GGA-PBEsol predicts that ordered InP0.25Sb0.75 in P3m1 (under biaxial strain of -0.8% in the (0001) plane) has a lattice strain Δd/d0 of the (0001) planes of 0.458 %.

PET-MAD-S 1.6 (machine-learned potential) predicts that AlZnLi2 in Fm-3m has a Hill shear modulus of 21.41 GPa, a polycrystalline Young's modulus (Hill) of 54.20 GPa, an elastic stiffness constant C11 of 42.05 GPa, an elastic stiffness constant C12 of 36.90 GPa, an elastic stiffness constant C44 of 59.56 GPa and a Hill-averaged Poisson ratio of 0.266.

GGA-PBE predicts that CdZn4Se5 in I-4m2 has an E_form of -0.65 eV atom⁻¹.

SevenNet-l3i5 (machine-learned potential) gives SnGaAlO5 in P2/m a wavenumber of the lowest-lying optical phonon at the Brillouin zone centre (negative if imaginary) of 66.30 cm⁻¹.

GGA-PBE gives Ti2ScKO6 in Amm2 (at 10 GPa) a calculated Eg^dir of 3.009 eV.

PW91 gives B2NP in P3m1 an average DOS within approximately ±0.4 eV of the Fermi level of 0.030 states/eV per atom.

PET-OMat-S+D3(BJ) (machine-learned potential) predicts that GaIn2YO6 in R3 (ε_[1-100] = -1%, uniaxial) has a strain energy Es of 0.733 meV atom⁻¹ and an applied uniaxial stress (σ > 0 for tension) of -1.776 GPa.

PET-OMAD-S (machine-learned potential) predicts that Mo4SrBa3O16 in P1 (under biaxial strain of -0.75% in the (010) plane) has a strain energy Es of 0.636 meV atom⁻¹ and a mean biaxial stress (tension positive) of -0.829 GPa.

PBE+U predicts that K3FeTi7O17 in Cm has an E_form of -3.16 eV atom⁻¹.

LDA predicts that Sn2HgPb2Te5 in P4mm (remark: doubtful: the k-mesh, or the interpolation on it, may be too coarse) has an average DOS within approximately ±0.2 eV of the Fermi level of 0.327 states/eV per atom.

r²SCAN gives a 2D slab of Si an average in-plane Young's modulus Y2D of 77.08 N/m.

GGA-PBE predicts that Ti2CSi in Pmm2 (+2.4% biaxial strain in the (001) plane) has a calculated band gap Eg of 0.00 eV.